Computed values

| compound | symmetry | case | theory | remark | result |
|---|---|---|---|---|---|
| GeSe | - | sheet | LDA | - | harmonic average of the effective mass of holes over crystal directions 0.117 m_0 |
| WP | P6_3/mmc | - | MACE-MPA-0 (machine-learned potential) | - | ΔE relative to the WC-type structure -5.97 meV per atom |
| CaMgHfGe2 | Cmmm | +1% biaxial strain in the (001) plane | MACE-MPA-0 (machine-learned potential) | - | strain energy 1.543 meV per atom; direction-averaged in-plane stress σip (positive for tension) 1.165 GPa |
| SnSiC2 | P3m1 | biaxial ε∥ = -1.2%, (0001) plane | PBE | - | εzz (z normal to the (0001) plane) 0.371 % |
| FeTi2S2Se2 | C2/m | at a pressure of 20 GPa | PBEsol | - | length of lattice vector a 11.98 Å; b lattice parameter 3.215 Å; lattice parameter c 5.523 Å; density 6.452 g/cm3; average nearest-neighbor distance 2.251 Å; shortest Se–neighbor distance in the first coordination shell 2.275 Å |
| Hf5SnN6 | C2/m | +2.4% (010) biaxial strain, out-of-plane dimension fixed | MACE-MPA-0 (machine-learned potential) | - | strain energy 15.03 meV per atom; direction-averaged in-plane stress σip (positive for tension) 8.041 GPa |
| Co2AlSb | Pmn2_1 | - | r²SCAN+rVV10 | - | electronic DOS in a window of about ±0.2 eV centered on the Fermi energy 0.684 states/eV per atom |
| Cu2OS | R-3m | - | PET-OMat-S (machine-learned potential) | without LO-TO splitting | highest-frequency Γ mode without LO–TO splitting 312 cm^-1 |